- ZnO (zinc oxide), F dopant on an O site adjacent to a N dopant on an O site, charge-state-specific ground-state geometry: DD-r2SCAN (remark: not checked against measurements) lowest eigenvalue of the elastic dipole tensor in charge state +1, with the Fermi level at the VBM (positive for lattice expansion) 4.3 eV, intermediate principal value of the elastic dipole tensor (positive = expansive) for charge state +1, Fermi level at the VBM 6.8 eV, most positive principal value of the elastic dipole tensor for charge state +1, Fermi level pinned at the VBM (positive for an expansive defect) 8.6 eV
- alpha-Al2O3, N dopant on an O site, charge-state-specific ground-state geometry: r²SCAN (remark: the spin is unsure; not checked against measurements) lowest eigenvalue of the elastic dipole tensor in charge state +1, with the Fermi level at the VBM (positive for lattice expansion) -0.3 eV, intermediate principal value of the elastic dipole tensor (positive = expansive) for charge state +1, Fermi level at the VBM 6.6 eV, most positive principal value of the elastic dipole tensor for charge state +1, Fermi level pinned at the VBM (positive for an expansive defect) 12.0 eV
- GaAs (gallium arsenide), vacant Ga site, charge-state-specific ground-state geometry: DD-r2SCAN lowest eigenvalue of the elastic dipole tensor in charge state -2, with the Fermi level at the VBM (positive for lattice expansion) -9.8 eV, intermediate principal value of the elastic dipole tensor (positive = expansive) for charge state -2, Fermi level at the VBM -3.8 eV, most positive principal value of the elastic dipole tensor for charge state -2, Fermi level pinned at the VBM (positive for an expansive defect) -3.8 eV
- low quartz (SiO2), As dopant on a Si site adjacent to a F dopant on an O site, charge-state-specific ground-state geometry: HSE06 (remark: not checked against measurements) lowest eigenvalue of the elastic dipole tensor in charge state -2, with the Fermi level at the VBM (positive for lattice expansion) -2.8 eV, intermediate principal value of the elastic dipole tensor (positive = expansive) for charge state -2, Fermi level at the VBM 0.3 eV, most positive principal value of the elastic dipole tensor for charge state -2, Fermi level pinned at the VBM (positive for an expansive defect) 8.1 eV
- monoclinic ZrO2, Pb dopant on a Zr site, charge-state-specific ground-state geometry: HSEsol (remark: not checked against measurements) lowest eigenvalue of the elastic dipole tensor in charge state -2, with the Fermi level at the VBM (positive for lattice expansion) 14.4 eV, intermediate principal value of the elastic dipole tensor (positive = expansive) for charge state -2, Fermi level at the VBM 20.3 eV, most positive principal value of the elastic dipole tensor for charge state -2, Fermi level pinned at the VBM (positive for an expansive defect) 28.2 eV
- InGaZnO4 (indium gallium zinc oxide) (space group P2/m, monoclinic), Hf dopant on an In site adjacent to a vacant In site, ordered cation arrangement, most stable geometry at each charge q: DD-r2SCAN (remark: the supercell may bias an open shell's anisotropy; not checked against measurements) lowest eigenvalue of the elastic dipole tensor in charge state -1, with the Fermi level at the VBM (positive for lattice expansion) -2.2 eV, intermediate principal value of the elastic dipole tensor (positive = expansive) for charge state -1, Fermi level at the VBM 0.6 eV, most positive principal value of the elastic dipole tensor for charge state -1, Fermi level pinned at the VBM (positive for an expansive defect) 3.6 eV
- GaN (gallium nitride), O dopant on a N site adjacent to an interstitial H atom, charge-state-specific ground-state geometry: HSE06 (remark: the pair may not be bound; not checked against measurements) lowest eigenvalue of the elastic dipole tensor in charge state +2, with the Fermi level at the VBM (positive for lattice expansion) 3.7 eV, intermediate principal value of the elastic dipole tensor (positive = expansive) for charge state +2, Fermi level at the VBM 6.3 eV, most positive principal value of the elastic dipole tensor for charge state +2, Fermi level pinned at the VBM (positive for an expansive defect) 10.5 eV
- Si, interstitial Ge atom, charge-state-specific ground-state geometry: HSE06 minimum principal component of the elastic dipole tensor for q = 0 (positive = expansive) 4.7 eV, P2 (q = 0), elastic dipole tensor eigenvalue with P1 ≤ P2 ≤ P3 (positive for expansion) 7.3 eV, highest principal component of the elastic dipole tensor, P_max (charge state 0, positive for expansion of the host) 16.1 eV